Calculated properties

Within r2SCAN, Y3Ag2Zn4 in C2/m, no. 12 is found to have a formation energy of -0.37 eV/atom.
Ti8CrGa2 in Immm was studied in r2SCAN, where its formation energy equals -0.19 eV/atom.
Within r2SCAN, MgRh2Al3 in Cmcm, no. 63 is found to have a formation energy of -0.72 eV/atom.
Ho4RhIn in F-43m, no. 216 was studied in r2SCAN, where its formation energy equals -0.65 eV/atom.